First-principles data

CuPd2In3 (P4/mmm) was studied in r²SCAN, where its electronic density of states near the Fermi level (within about 0.2 eV) equals 0.310 states/eV per atom, its unscreened plasma energy averaged over polarisation directions equals 6.709 eV, its ħω_p,ab equals 7.202 eV, its unscreened plasma frequency along c equals 5.593 eV, its orientationally averaged ρλ figure of merit equals 11.60 10⁻¹⁶ Ω m² and its product of resistivity and electron mean free path in the ab plane equals 10.36 10⁻¹⁶ Ω m². Ta4N3 (I4/mmm) (uniaxial strain ε = +0.8% along [001]) was studied in r²SCAN, where its average transverse strain equals -0.164 %.